- AgLa (space group #221): r2SCAN density of states within about 0.2 eV of the Fermi level 0.845 states/eV per atom, mean Fermi velocity 5.283 10⁵ m/s
- In2Ni2Te (space group #187): LDA density of states within about 0.2 eV of the Fermi level 0.722 states/eV per atom, spin polarisation near the Fermi level -5.13 %, largest spin moment on one atom 0.132 μB